PBEsol ΔSCF on r2SCAN+rVV10 geometries run on bare monoclinic-phase HfO2 (001) substrate, Cl atom (bonded to Ti; one of 2 alike) of intact adsorbed TiCl4, coverage 0.95 per nm² (remark: its lab check passed, but had no case like this; the surface is metastable, as it has a lower form; at best metastable, as a reacted form is lower) finished: Cl 2p3/2 core ionization energy (relative to the vacuum level of the surface with no adsorbate, calibrated using one experimental peak) = 204.43 eV
HSE06 ΔSCF on r2SCAN+rVV10 geometries run on bare α-Al2O3(0001), Cl atom (in Cl5W; bonded to W, and to Al of the surface; Cl-W 2.87 Å, Cl-surface Al 2.23 Å) of reacted WCl6 (split into Cl5OW (with O from the slab, on Al) and Cl (on Al)), coverage 0.73 per nm² (remark: its lab check passed, but had no case like this; other products may be lower) finished: Cl 2p3/2 core ionization energy (relative to the vacuum level of the surface with no adsorbate, calibrated using one experimental peak) = 203.86 eV
PBEsol ΔSCF on r2SCAN+rVV10 geometries run on AlN(10-10) with one NH2 on each surface Al atom and one H on each surface N atom, Cl atom (bonded to Al) of intact adsorbed AlCl3, coverage 1.08 per nm² (remark: its lab check passed, but had no case like this) finished: Cl 2p3/2 core ionization energy (relative to the vacuum level of the surface with no adsorbate, calibrated using one experimental peak) = 202.23 eV
r2SCAN ΔSCF on r2SCAN+rVV10 geometries run on Si0.5Ge0.5(100)(2×1) surface with one hydrogen atom bonded to each end of every dimer, Cl atom (bonded to Ta; Cl-Ta 2.26 Å) of intact adsorbed TaCl5, coverage 0.82 per nm² (remark: its lab check passed, but had no case like this; one random arrangement of the alloy) finished: Cl 2p3/2 core ionization energy (relative to the vacuum level of the surface with no adsorbate, calibrated using one experimental peak) = 204.38 eV
PBEsol ΔSCF on r2SCAN+rVV10 geometries run on β-Si3N4(0001) (6.0 NH2/nm², 6.0 NH/nm²), Cl atom (in a molecule with no bond to the surface; bonded to Cl; accepting an H bond from N) of intact adsorbed Cl2, coverage 0.67 per nm² (remark: its lab check passed, but had no case like this; less sure, as electrons probably drifted into a level that the hole pulls down; a charge-transfer final state, so the main line may lie higher) finished: Cl 2p3/2 core ionization energy (relative to the vacuum level of the surface with no adsorbate, calibrated using one experimental peak) = 203.49 eV
PBEsol ΔSCF on r2SCAN+rVV10 geometries run on clean Rh(111), Cl atom (bonded to W, and to 2 Rh of the surface; one of 2 alike) of intact adsorbed WCl5, coverage 1.01 per nm² (remark: its lab check passed, but had no case like this; includes a rearrangement of the slab; may be in another magnetic state; at best metastable, as a reacted form is lower) finished: EB(Cl 2p3/2) (EF = 0, calibrated to one experimental line) = 198.80 eV
PBEsol ΔSCF on r2SCAN+rVV10 geometries run on bare β-Ga2O3(010), Cl atom (bonded to Hf, and to Ga of the surface) of intact adsorbed HfCl4, coverage 0.73 per nm² (remark: its lab check passed, but had no case like this; the surface is metastable, as it has a lower form; at best metastable, as a reacted form is lower; a bond of the surface opens) finished: Cl 2p3/2 core ionization energy (relative to the vacuum level of the surface with no adsorbate, calibrated using one experimental peak) = 205.27 eV
RPBE ΔSCF on r2SCAN+rVV10 geometries run on clean Ta(110), Cl atom (bonded to 3 Ta of the surface) of the adsorbed product of the step TaCl5 → TaCl4* + Cl*, coverage 0.81 per nm² (remark: its lab check passed, but had no case like this; the product may have lower forms) finished: EB(Cl 2p3/2) (EF = 0, calibrated to one experimental line) = 199.83 eV
RPBE ΔSCF on r2SCAN+rVV10 geometries run on bare C54-TiSi2(001), Cl atom (bonded to Mo) of intact adsorbed MoOCl4, coverage 0.64 per nm² (remark: its lab check passed, but had no case like this; the thin slab distorts; the surface is metastable, as it has a lower form; partly dissociated, with a bond stretched by over 18%; at best metastable, as a reacted form is lower; a charge-transfer final state, so the main line may lie higher) finished: EB(Cl 2p3/2) (EF = 0, calibrated to one experimental line) = 197.11 eV
r2SCAN ΔSCF on HSE06+D3(BJ) geometries run on a-HfO2 on monolayer MoS2, added Cl atom (bonded to 3 Mo at 2.50 to 2.81 Å; 1.2 Å into the monolayer MoS2 from the interface) at Cl on S's site with added H (charge 0; spin moment 2 μB; 0.5 Å into the monolayer MoS2 from the interface) in a stack (remark: atoms' shifts narrowly missed their lab check; one small model of the interface; the mean of any spin-split line) finished: Cl 2p3/2 BE with respect to the VBM of monolayer MoS2 (calibrated to one measured peak) = 197.23 eV
r2SCAN ΔSCF on r2SCAN+rVV10 geometries run on Si-terminated bare CoSi2(111) surface (outermost trilayer Si-Co-Si), Cl atom (in Cl3Nb; bonded to Nb, and to Si of the surface; one of 2 alike) of reacted NbCl5 (split into Cl3Nb (on Co and Si) and 2 × Cl (on Si)), coverage 0.91 per nm² (remark: its lab check passed, but had no case like this; other products may be lower) finished: EB(Cl 2p3/2) (EF = 0, calibrated to one experimental line) = 198.49 eV
PBEsol ΔSCF on r2SCAN+rVV10 geometries run on Cl-terminated Si(100)-(2×1) (one Cl per dimer atom), surface Cl atom (bonded to Al of the adsorbate; 2.5 Å above the adsorbate-free surface's top heavy atom) beside reacted AlMeCl2 (split into AlCl3 (with Cl from the slab, with no bond to the surface) and CH3 (on Si)), coverage 0.85 per nm² (remark: its lab check passed, but had no case like this; other products may be lower) finished: Cl 2p3/2 core ionization energy (relative to the vacuum level of the surface with no adsorbate, calibrated using one experimental peak) = 204.82 eV
PBEsol ΔSCF on r2SCAN+rVV10 geometries run on Ir(111), with a quarter layer of O in fcc hollows (2×2), Cl atom (bonded to Ir of the surface) of reacted SOCl2 (split into ClOS (on Ir and O) and Cl (on Ir)), coverage 0.98 per nm² (remark: other products may be lower) finished: EB(Cl 2p3/2) (EF = 0, calibrated to one experimental line) = 197.69 eV
PBEsol ΔSCF on r2SCAN+rVV10 geometries run on bare Al(111), Cl atom (bonded to W, and to Al of the surface; one of 4 alike) of intact adsorbed WCl5, coverage 0.91 per nm² (remark: its lab check passed, but had no case like this; may be in another magnetic state) finished: EB(Cl 2p3/2) (EF = 0, calibrated to one experimental line) = 198.61 eV
HSE06 ΔSCF on r2SCAN+rVV10 geometries run on hydroxylated ZnO(10-10) surface of wurtzite with 3.0 terminal OH, 3.0 bridging OH and 3.0 H2O molecules per nm², Cl atom (in AlCl2; bonded to Al; one of 2 alike) of the adsorbed product of the step O-H* + AlCl3 → O-AlCl2* + HCl, coverage 0.75 per nm² (remark: its lab check passed, but had no case like this; the product may have lower forms) finished: Cl 2p3/2 core ionization energy (relative to the vacuum level of the surface with no adsorbate, calibrated using one experimental peak) = 203.67 eV
HSE06 ΔSCF on r2SCAN+rVV10 geometries run on clean 4H-SiC(11-20) surface, Cl atom (bonded to Si of the surface) of reacted SiH2Cl2 (split into ClH2Si (on C and Si) and Cl (on Si)), coverage 0.93 per nm² (remark: its lab check passed, but had no case like this; other products may be lower) finished: Cl 2p3/2 core ionization energy (relative to the vacuum level of the surface with no adsorbate, calibrated using one experimental peak) = 204.22 eV
PBEsol ΔSCF on r2SCAN+rVV10 geometries run on clean (100) surface of TiN, Cl atom (in Cl4W; bonded to W, and to Ti of the surface; one of 4 alike) of the adsorbed product of the step WCl5 → WCl4* + Cl*, coverage 0.86 per nm² (remark: its lab check passed, but had no case like this; may be in another magnetic state; the product may have lower forms) finished: EB(Cl 2p3/2) (EF = 0, calibrated to one experimental line) = 199.16 eV
r2SCAN ΔSCF on r2SCAN+rVV10 geometries run on bare Pd(111), Cl atom (bonded to 3 Pd of the surface; one of 2 alike) of reacted Si2Cl6 (split into Cl3Si (on Pd), 2 × Cl (on Pd) and ClSi (on Pd)), coverage 0.95 per nm² (remark: its lab check passed, but had no case like this; other products may be lower) finished: EB(Cl 2p3/2) (EF = 0, calibrated to one experimental line) = 197.87 eV
HSE06 ΔSCF on r2SCAN+rVV10 geometries run on clean (110) surface of GaAs, Cl atom (in Cl3Si; bonded to Si; one of 6 alike) of the adsorbed product of the step Si2Cl6 → SiCl3* + SiCl3* (SiCl3 = trichlorosilyl), coverage 0.74 per nm² (remark: its lab check passed, but had no case like this; the product may have lower forms) finished: Cl 2p3/2 core ionization energy (relative to the vacuum level of the surface with no adsorbate, calibrated using one experimental peak) = 204.25 eV
r2SCAN ΔSCF on r2SCAN+rVV10 geometries run on bare θ-TaN(0001), ending in Ta, Cl atom (in Cl2Mo; bonded to Mo, and to 3 Ta of the surface) of reacted MoCl5 (split into Cl2Mo (on Ta) and 3 × Cl (on Ta)), coverage 1.12 per nm² (remark: its lab check passed, but had no case like this; the surface is metastable, as it has a lower form; other products may be lower) finished: EB(Cl 2p3/2) (EF = 0, calibrated to one experimental line) = 200.67 eV
HSE06 ΔSCF on r2SCAN+rVV10 geometries run on pristine p(2×2)-reconstructed Ge(100) with buckled dimers, Cl atom (bonded to B; one of 2 alike) of intact adsorbed BCl3, coverage 0.78 per nm² (remark: its lab check passed, but had no case like this; partly dissociated, with a bond stretched by over 18%; at best metastable, as a reacted form is lower) finished: Cl 2p3/2 core ionization energy (relative to the vacuum level of the surface with no adsorbate, calibrated using one experimental peak) = 203.85 eV
RPBE ΔSCF on r2SCAN+rVV10 geometries run on clean W(110), Cl atom (bonded to 3 W of the surface) of the adsorbed product of the step TiCl4 → TiCl3* + Cl*, coverage 0.88 per nm² (remark: its lab check passed, but had no case like this; the product may have lower forms) finished: EB(Cl 2p3/2) (EF = 0, calibrated to one experimental line) = 199.62 eV
HSE06 ΔSCF on r2SCAN+rVV10 geometries run on bare monoclinic-phase ZrO2 (-111) substrate, Cl atom (bonded to Cl) of intact adsorbed Cl2, coverage 0.75 per nm² (remark: its lab check passed, but had no case like this; at best metastable, as a reacted form is lower; less sure, as electrons probably drifted into a level that the hole pulls down) finished: Cl 2p3/2 core ionization energy (relative to the vacuum level of the surface with no adsorbate, calibrated using one experimental peak) = 205.22 eV
HSE06 ΔSCF on r2SCAN+rVV10 geometries run on bixbyite-phase Y2O3(111) after hydroxylation, with 3.1 OH/nm² in bridging positions, Cl atom (bonded to 3 Y of the surface) of reacted HfCl4 (split into Cl3Hf (on O and Y) and Cl (on Y)), coverage 0.52 per nm² (remark: its lab check passed, but had no case like this; other products may be lower) finished: Cl 2p3/2 core ionization energy (relative to the vacuum level of the surface with no adsorbate, calibrated using one experimental peak) = 201.98 eV
PBEsol ΔSCF on r2SCAN+rVV10 geometries run on Mo(110), with half a layer of O in threefold hollows (2×1), Cl atom (bonded to Hf, and to 2 Mo of the surface) of intact adsorbed HfCp2Cl2, coverage 0.89 per nm² (remark: its lab check passed, but had no case like this) finished: EB(Cl 2p3/2) (EF = 0, calibrated to one experimental line) = 199.01 eV